[RPBE] diffusion of Ge along the Σ9 (221)[1-10] symmetric tilt grain boundary of fcc Cu (remark: the same calculation in r2SCAN missed its lab check): segregation energy, E_seg, with respect to the most stable bulk site in Cu (negative for attraction) = -0.19 eV